{"formula": "three-coordinate nitrogen with a neighboring silicon atom in polar-phase HfO2 at a relative chemical potential Δμ(O) of −1.8 eV", "xc": "DFT-HSE06", "ionic relaxation energy for the first excess electron [eV]": 1.68, "optical ionization energy of the first trapped electron [eV]": 2.54, "U value of the defect [eV]": 0.425}